{"formula": "monoclinic In₃YSb₂S₆", "sg": "Cm, no. 8", "xc": "rMS-RPBEl", "remark": "doubtful: it includes the strain energy of another functional's geometry", "formation energy [eV per atom]": -0.5}
{"formula": "BeMg3Te2S2", "sg": "Cm", "xc": "r²SCAN+D3(BJ)-ATM", "remark": "doubtful: it includes the strain energy of another functional's geometry", "formation energy [eV per atom]": -1.1}
{"formula": "cubic VIr₇", "sg": "Fm3̄m, no. 225", "xc": "HSE", "formation energy [eV per atom]": -0.3}
{"formula": "cubic FeRuRhGe", "sg": "F4̄3m, no. 216", "xc": "MACE-MPA-0 (machine-learned potential)", "formation energy [eV per atom]": -0.2}
{"formula": "orthorhombic ScInSnAl", "sg": "Pmmm, no. 47", "xc": "LDA", "remark": "doubtful: it includes the strain energy of another functional's geometry", "formation energy [eV per atom]": -0.4}
{"formula": "tetragonal SrW₂Si₂C", "sg": "P4/mmm, no. 123", "xc": "MACE-MPA-0 (machine-learned potential)", "formation energy [eV per atom]": -0.2}
{"formula": "monoclinic Pd₂PtSn₄", "sg": "C2/m, no. 12", "xc": "GGA-PBEsol", "formation energy [eV per atom]": -0.5}
{"formula": "AgPt3", "sg": "Pmmm", "xc": "RPA@r²SCAN", "formation energy [eV per atom]": 0.0}
{"formula": "AgAuZnSiSe4", "sg": "I-4", "xc": "r²SCAN-L", "formation energy [eV per atom]": -0.3}
{"formula": "orthorhombic Hg₅STe₄", "sg": "Imm2, no. 44", "xc": "GGA-PBEsol", "formation energy [eV per atom]": -0.1}
{"formula": "tetragonal Fr₂K₂OCl₂", "sg": "I4/mmm, no. 139", "xc": "LDA", "remark": "doubtful: it includes the strain energy of another functional's geometry", "formation energy [eV per atom]": -1.7}
{"formula": "rhombohedral NaRhTe₂", "sg": "R3m, no. 160", "xc": "revTPSS", "formation energy [eV per atom]": -0.6}